Computed values

DFT-LDA run on BN in Fmm2, orthorhombic, under biaxial strain of -3.6% in the (010) plane finished: strain energy Es = 87.67 meV atom⁻¹, average in-plane stress (tensile positive) = -48.32 GPa
DFT (PBEsol) run on LiScSTe in Pmm2, -2% biaxial strain in the (001) plane finished: strain energy Es = 7.255 meV atom⁻¹, average in-plane stress (tensile positive) = -2.589 GPa
PET-MAD-S 1.6 (machine-learned potential) run on BaCaTi₂O₆ in I-42m, tetragonal, under biaxial strain of +3.6% in the (100) plane finished: strain energy Es = 33.22 meV atom⁻¹, average in-plane stress (tensile positive) = 11.55 GPa
revPBE+D3(BJ) run on InAl₂As₃ in P3m1, trigonal, biaxially strained by -3% in the (0001) plane, cell otherwise fixed finished: strain energy Es = 24.49 meV atom⁻¹, average in-plane stress (tensile positive) = -5.643 GPa
SevenNet-0 (machine-learned potential) run on W₂CrAlN₂ in P4mm, tetragonal, under biaxial strain of -1% in the (001) plane (remark: doubtful: it relaxed to a cell whose proportions differ from the given one's by over 8%) finished: strain energy Es = 3.670 meV atom⁻¹, average in-plane stress (tensile positive) = -5.350 GPa
DFT (PBE) run on ZrMnAuIn in P4mm, tetragonal, under biaxial strain of +1% in the (110) plane (remark: doubtful) finished: strain energy Es = 1.767 meV atom⁻¹
MACE-MPA-0 (machine-learned potential) run on TiO2 in P3121, +3.6% biaxial strain in the (0001) plane finished: strain energy Es = 6.888 meV atom⁻¹, average in-plane stress (tensile positive) = 1.195 GPa
rigid-ion Morse (force field) run on rutile GeO2 in P42/mnm, +2% biaxial strain in the (001) plane finished: strain energy Es = 10.82 meV atom⁻¹, average in-plane stress (tensile positive) = 8.756 GPa
r2SCAN meta-GGA run on SiGe in I-4m2, tetragonal, +3% axial strain along [110] at fixed cross-section finished: strain energy Es = 8.760 meV atom⁻¹, uniaxial stress (tension positive) = 4.271 GPa
EAM (force field) run on WMo6 in Fmmm, +0.75% biaxial strain in the (001) plane finished: strain energy Es = 2.510 meV atom⁻¹, average in-plane stress (tensile positive) = 3.370 GPa
DFT (PBE) run on orthorhombic NiGe in Pnma, +1.12% shear strain between [001] and [010] finished: strain energy Es = 0.395 meV atom⁻¹, σ_shear = 0.811 GPa
PET-MAD-S 1.6+D3(BJ) (machine-learned potential) run on W₃MoS₈ in Imm2, orthorhombic, -2% uniaxial deformation along [100] finished: strain energy Es = 5.401 meV atom⁻¹, uniaxial stress (tension positive) = -4.890 GPa
PET-MAD-S 1.6+D3(BJ) (machine-learned potential) run on CdI2-type HfS₂, under biaxial strain of +0.8% in the (0001) plane finished: strain energy Es = 1.417 meV atom⁻¹, average in-plane stress (tensile positive) = 1.248 GPa
rVV10 run on Zn2SSe in P3m1, +1% biaxial strain in the (0001) plane finished: strain energy Es = 1.744 meV atom⁻¹, average in-plane stress (tensile positive) = 1.301 GPa
PBE+D3(BJ) run on BiSb3SeTe5 in Cm, -3% biaxial strain in the (100) plane finished: strain energy Es = 13.19 meV atom⁻¹, average in-plane stress (tensile positive) = -2.288 GPa
DFT (PBE) run on ScAlO₃ in C2/m, monoclinic, under biaxial strain of -0.8% in the (001) plane finished: strain energy Es = 1.524 meV atom⁻¹, average in-plane stress (tensile positive) = -2.694 GPa